Simulation summary

Task: estimate the HSE06 hybrid DFT result for Zr substituting for Mo (site 1 of 2) in MoN (P31c) (1 in 16).
Answer: ΔE_sub -1.77 eV

Task: estimate the r2SCAN+D3(BJ)-ATM result for Sn substituting for Te (site 3 of 3) in monoclinic GaTe (C2/m) (1 in 18) (remark: doubtful).
Answer: ΔE_sub 2.42 eV